First-principles data

Compound, System, Method, Remark, Result
amorphous Al2O3 with 7.2 OH per nm², "reaction O-H* + InMe3 → O-InMe2* + CH4 (InMe3 = trimethylindium), 1.11 nm² cell, gas at 10 Pa", transition-state theory on r2SCAN+rVV10, this method missed its lab check on sticking probabilities; includes a surface proton's move; one patch of a glass that a learned potential made; the slab has a lower form; with estimated vibrations, "log10 of the net rate per site in s⁻¹ at 150 °C, for this reaction in the absence of competing ones 4.3; log10 of the net rate per site in s⁻¹ at 250 °C, for this reaction in the absence of competing ones 4.3; log10 of the net rate per site in s⁻¹ at 350 °C, for this reaction in the absence of competing ones 4.2; log10 of the net rate per site in s⁻¹ at 450 °C, for this reaction in the absence of competing ones 4.2"
a-SiO₂ (4.1 OH/nm²), "reaction O-H* + InCp → O-In* + CpH (InCp = (cyclopentadienyl)indium) at a full inhibitor layer of (dimethylamino)trimethylsilane (bound by SiMe3(NMe2) + H* → SiC3H9* + C2H7N; 2.8 per nm²), 1.45 nm² cell, gas at 10 Pa", transition-state theory on rev-vdW-DF2//r2SCAN+rVV10, not checked against measurements; one patch of a glass that a learned potential made; the slab has a lower form; with estimated vibrations, "log10 of the net rate per site in s⁻¹ at 150 °C, for this reaction in the absence of competing ones -12.9; log10 of the net rate per site in s⁻¹ at 250 °C, for this reaction in the absence of competing ones -10.3; log10 of the net rate per site in s⁻¹ at 350 °C, for this reaction in the absence of competing ones -8.5"
clean tungsten (110) surface, "reaction Hf(MeCp)2Me2 → C14H19Hf* + H* (by C-H scission; Hf(MeCp)2Me2 = dimethylbis(methylcyclopentadienyl)hafnium) at a full inhibitor layer of aniline (bound by aniline → C6H6N* + ½ H2; 2.0 per nm²), less one molecule per cell,, 1.48 nm² cell, gas at 10 Pa", transition-state theory on optB88-vdW//r2SCAN+rVV10, not checked against measurements; an unconfirmed saddle; with estimated vibrations, "log10 of the net rate per site in s⁻¹ at 150 °C, for this reaction in the absence of competing ones 4.1; log10 of the net rate per site in s⁻¹ at 250 °C, for this reaction in the absence of competing ones 3.8; log10 of the net rate per site in s⁻¹ at 350 °C, for this reaction in the absence of competing ones 3.0"
a-Si₃N₄ surface bearing 4.3 NH₂ groups and 4.3 NH groups per nm², "reaction Hacac → acac* + H* (by O-H scission, opening one of the surface's Si-N bonds; Hacac = acetylacetone (enol)), 1.16 nm² cell, gas at 10 Pa", transition-state theory on optB88-vdW//r2SCAN+rVV10, "r2SCAN+rVV10 missed its lab check on sticking probabilities; its edge-sharing tetrahedra may be unusually reactive; one patch of a glass that a learned potential made; the product can fall back, so it assumes a further step that takes 1 s; the slab has a lower form; with estimated vibrations", "log10 of the net rate per site in s⁻¹ at 150 °C, for this reaction in the absence of competing ones -5.5; log10 of the net rate per site in s⁻¹ at 250 °C, for this reaction in the absence of competing ones -7.3; log10 of the net rate per site in s⁻¹ at 350 °C, for this reaction in the absence of competing ones -8.5; log10 of the net rate per site in s⁻¹ at 450 °C, for this reaction in the absence of competing ones -9.3"
a-HfO₂ (6.7 OH/nm²), "reaction C3H7O* → C3H6 + O* + H* at a full inhibitor layer of isopropanol (bound by iPrOH + OH* → C3H7O* + H2O; 5.0 per nm²), 1.19 nm² cell", transition-state theory on optB88-vdW//r2SCAN+rVV10, r2SCAN+rVV10 missed its lab check on layers' densities and losses; a lower path may exist; one patch of a glass that a learned potential made; the loss may only thin the layer; with estimated vibrations, "log10 of the net rate per site in s⁻¹ at 150 °C, for this reaction in the absence of competing ones -7.0; log10 of the net rate per site in s⁻¹ at 250 °C, for this reaction in the absence of competing ones -3.1; log10 of the net rate per site in s⁻¹ at 350 °C, for this reaction in the absence of competing ones -0.5; log10 of the net rate per site in s⁻¹ at 450 °C, for this reaction in the absence of competing ones 1.4"
clean ruthenium (0001) surface, "reaction Ti(NMe2)4 → Ti(NMe2)3* + NMe2* (Ti(NMe2)4 = tetrakis(dimethylamido)titanium) at a full inhibitor layer of (dimethylamino)trimethylsilane (bound by SiMe3(NMe2) → SiC5H14N* + ½ H2; 1.9 per nm²), 1.57 nm² cell, gas at 10 Pa", transition-state theory on optB88-vdW//r2SCAN+rVV10, "not checked against measurements; from a constrained structure, not a true saddle; the inhibitors move aside, over an unknown barrier; the product can fall back, so it assumes a further step that takes 1 s; the top may be a constrained point on the way into the layer; with estimated vibrations", "log10 of the net rate per site in s⁻¹ at 150 °C, for this reaction in the absence of competing ones -18.2; log10 of the net rate per site in s⁻¹ at 250 °C, for this reaction in the absence of competing ones -18.6; log10 of the net rate per site in s⁻¹ at 350 °C, for this reaction in the absence of competing ones -18.9"